* dissociative attachment process e + ICl$_{2}$ → Cl + ICl⁻ in the gas phase: r2SCAN-D4//ωB97X-D3(BJ) (remark: not checked against measurements) reaction threshold energy from thermochemistry at 0 K -1.40 eV
* the gas-phase dissociative ionization e⁻ + RuCl2Br2 → RuCl2Br⁺ + Br + 2 e⁻: PBE0-D3(BJ)//ωB97X-D3(BJ) (remark: not checked against measurements; a ground state's spin is unsure) reaction threshold energy from thermochemistry at 0 K 11.32 eV
* the gas-phase ion-pair formation e⁻ + MoCl4(NCMe)2 → MoCl4(NCMe)⁻ + MeCN⁺ + e⁻, NCMe: acetonitrile: B2GP-PLYP-D3(BJ)//ωB97X-D3(BJ) (remark: not checked against measurements) reaction threshold energy from thermochemistry at 0 K 10.30 eV
* gas-phase dissociative electron attachment e⁻ + Ir(acac)(chd) → Ir(chd)⁻ + acac, acac: acetylacetonato, chd: 1,3-cyclohexadiene: r2SCAN-D4//ωB97X-D3(BJ) (remark: not checked against measurements) reaction threshold energy from thermochemistry at 0 K 4.43 eV
* dissociative attachment process e + CH$_{2}$Cl → H + CHCl⁻ in the gas phase: ωB97M-V//ωB97X-D3(BJ) (remark: not checked against measurements) reaction threshold energy from thermochemistry at 0 K 3.13 eV
* gas-phase ion-pair formation e⁻ + PH2(OSiMe3) → PH(OSiMe3)⁺ + H⁻ + e⁻: PBE0-D3(BJ)//ωB97X-D3(BJ) (remark: not checked against measurements) reaction threshold energy from thermochemistry at 0 K 10.05 eV
* gas-phase EI fragmentation pathway OsO$_{2}$Cl$_{2}$ + e⁻ → OsOCl$_{2}$ + O⁺ + 2e⁻: PBE0-D3(BJ)//ωB97X-D3(BJ) (remark: not checked against measurements) reaction threshold energy from thermochemistry at 0 K 18.48 eV
* gas-phase ion-pair production with cation rearrangement (e⁻ + AuBr$_{3}$ → AuBr$_{2}$⁺ + Br⁻ + e⁻): B2GP-PLYP-D3(BJ)//ωB97X-D3(BJ) (remark: not checked against measurements; a ground state's spin is unsure) reaction threshold energy from thermochemistry at 0 K 7.98 eV
* reaction BiF$_{4}$(g) + e⁻ → BiF$_{3}$(g) + F⁻(g): r2SCAN-D4//ωB97X-D3(BJ) (remark: not checked against measurements) reaction threshold energy from thermochemistry at 0 K -2.02 eV
* the gas-phase dissociative electron attachment e⁻ + SiOCl2 → SiCl2 + O⁻: r2SCAN-D4//ωB97X-D3(BJ) (remark: not checked against measurements) reaction threshold energy from thermochemistry at 0 K 4.14 eV
* gas-phase DI channel e⁻ + SiFCl$_{2}$Br → 2e⁻ + SiFCl$_{2}$⁺ + Br: CCSD(T)//ωB97X-D3(BJ) (remark: not checked against measurements) reaction threshold energy from thermochemistry at 0 K 12.16 eV
* the gas-phase dissociative ionization e⁻ + Bi(SH)3 → Bi(SH)2 + SH⁺ + 2 e⁻: B2GP-PLYP-D3(BJ)//ωB97X-D3(BJ) (remark: not checked against measurements) reaction threshold energy from thermochemistry at 0 K 12.60 eV
* gas-phase dissociative electron attachment e⁻ + MoO2Cl(NEtMe) → MoOCl(NEtMe) + O⁻: r2SCAN-D4//ωB97X-D3(BJ) (remark: not checked against measurements; a ground state's spin is unsure) reaction threshold energy from thermochemistry at 0 K 5.31 eV
* the gas-phase dissociative ionization e⁻ + RuBr2 → RuBr + Br⁺ + 2 e⁻: r2SCAN-D4//ωB97X-D3(BJ) (remark: not checked against measurements; includes a large, rough spin-orbit shift) reaction threshold energy from thermochemistry at 0 K 15.43 eV
* Cl⁻ formation from gaseous ZrHCl$_{3}$ by electron-induced ion-pair dissociation, leaving ZrHCl$_{2}$⁺: CCSD(T)//ωB97X-D3(BJ) (remark: not checked against measurements) reaction threshold energy from thermochemistry at 0 K 9.23 eV
* gas-phase ion-pair formation e⁻ + ReO3Me → ReO2Me⁺ + O⁻ + e⁻: PBE0-D3(BJ)//ωB97X-D3(BJ) (remark: not checked against measurements) reaction threshold energy from thermochemistry at 0 K 14.01 eV